Calculations on the reaction O-H* + Ru(EtCp)2 → O-Ru(EtCp)* + EtCpH (Ru(EtCp)2 = bis(ethylcyclopentadienyl)ruthenium) at a full inhibitor layer of 1,3-dimethylimidazol-2-ylidene (bound by IMe + H* → C5H9N2*; 0.7 per nm²) on amorphous SiO2 with 4.1×10¹⁴ OH/cm² (A = 1.45 nm² per cell) with r2SCAN+rVV10 (remark: one patch of a glass that a learned potential made; the slab has a lower form) yield a reacting H···C separation at the transition state of 1.36 Å, a reacting Ru···O separation at the transition state of 2.16 Å, a reacting O···H separation at the transition state of 1.23 Å, a transition-state Ru···C separation, minimum of 5 reacting pairs of 2.20 Å and a longest reacting Ru–C distance at the TS (of 5) of 3.05 Å.